Simulation summary

compound, space group, system, theory, result, measured
Ni4S4Sn, "I-42m, No. 121", -, BLYP, density of states N(E) averaged over approximately EF ± 0.2 eV 0.777 states/eV per atom, -
RuTa5, "Cmmm, No. 65", strained +3% in shear between [010] and [100], HSE06, density of states N(E) averaged over approximately EF ± 0.2 eV 0.604 states/eV per atom; strain energy 2.842 meV/atom; τ 1.981 GPa, -
dicyanogen (C2N2), "Pbca, No. 61", ε_biax = +2% in the (001) plane, HSEsol, calculated bandgap energy 6.23 eV, -
Ge2SSe5Sn, "Cm, No. 8", fixed Hf2SnSSe5 cell, LDA, calculated bandgap energy 0.18 eV, -
MgNi5, "Cmmm, No. 65", -, r2SCAN, net magnetic moment μ 0.45 μ_B/atom, -
AsBaCdF, "P4/nmm, No. 129", -, PBEsol+D3(BJ), calculated lowest direct bandgap 0.892 eV, -
Pt5Ni, P4/mmm, no spin, PBEsol, calculated bandgap energy 0.00 eV, -
TaVCo, P4/nbm, -, MACE-MPA-0 (machine-learned potential), K0 195 GPa, -
LaPt3B, P4mm, -, r2SCAN, K0 176 GPa, -
AgLuS2, "I41md, No. 109", -, HSE06, electron effective mass 0.27 m₀, -
rutile vanadium dioxide, -, strained +2.25% in shear between [110] and [001], vdW-DF, calculated bandgap energy 0.00 eV, "unstrained VO2 (monoclinic): band gap 0.6 eV (semiconducting phase, approximate value)"
AlCuMg2Se4, "I-42m, No. 121", -, vdW-DF, K0 47 GPa, -
S6Sn2Ta, "R-3, No. 148", -, r2SCAN+rVV10, lattice parameter along the a axis 6.345 Å; unit cell dimension c 17.56 Å; calculated density 4.969 g/cm³; average nearest-neighbor distance 2.497 Å; distance from tantalum to the closest atom in its first coordination shell 2.470 Å; longest Ta bond length in the first coordination shell 2.470 Å, -
AgCo2Nb, "Fm-3m, No. 225", -, LAK, average volume per atom 14.2 Å3/atom, -
Lu2O, P-3m1, -, HSE12s, calculated bandgap energy 0.00 eV, -
36H-SiC, P3m1, +6.75% shear strain between [0001] and [11-20], DD-RSH-CAM, calculated bandgap energy 2.42 eV, unstrained SiC (3C): band gap 2.3 eV (indirect; same value listed for 0 K and room temperature)